DFT results

r2SCAN+rVV10 predicts that an unsupported 8-cation-layer (011) slab cleaved from ferroelectric o-Hf0.5Zr0.5O2 (Pca21) (polar c axis, alternating Hf and Zr planes, 1 O per 37 Å² cell on each surface replaced by 2 F apiece, surfaces labeled by the as-cut polarization) (remark: not checked against measurements; the film left that phase as it relaxed, and what it became depends on the search) has a mean nearest-neighbor cation–anion distance in cation layer 1 from the polarization's positive face of 2.075 Å, a mean nearest-neighbor cation–anion distance in cation layer 2 from the polarization's positive face of 2.140 Å, a mean nearest-neighbor cation–anion distance in cation layer 3 from the polarization's positive face of 2.118 Å, a mean nearest-neighbor cation–anion distance in cation layer 4 from the polarization's positive face of 2.125 Å, a mean nearest-neighbor cation–anion distance in cation layer 5 from the polarization's positive face of 2.107 Å and a mean nearest-neighbor cation–anion distance in cation layer 6 from the polarization's positive face of 2.114 Å.

r2SCAN+rVV10 predicts that a free-standing (112) slab of tetragonal (P42/nmc) HfO2 with 8 cation layers (hkl in the 3.6 × 3.6 × 5.2 Å cell setting, 1 NH3/36 Å² adsorbed on each face) (remark: not checked against measurements; it may have no barrier to the lower form; only metastable) has an average nearest-neighbour bond length in cation plane 1 counted inwards from the surface (mean of upper and lower faces) of 2.085 Å, an average nearest-neighbour bond length in cation plane 2 counted inwards from the surface (mean of upper and lower faces) of 2.104 Å, an average nearest-neighbour bond length in cation plane 3 counted inwards from the surface (mean of upper and lower faces) of 2.158 Å and an average nearest-neighbour bond length in cation plane 4 counted inwards from the surface (mean of upper and lower faces) of 2.125 Å.

r2SCAN+rVV10 predicts that a free-standing (110) film of 5 cation layers cut from cubic (Fm-3m) ZrO2 (bare, held to its symmetry) (remark: not checked against measurements; keeps its phase only while its symmetry is held) has an average nearest-neighbour bond length in cation plane 1 counted inwards from the surface (mean of upper and lower faces) of 2.122 Å, an average nearest-neighbour bond length in cation plane 2 counted inwards from the surface (mean of upper and lower faces) of 2.200 Å and an average nearest-neighbour bond length in cation plane 3 counted inwards from the surface (mean of upper and lower faces) of 2.200 Å.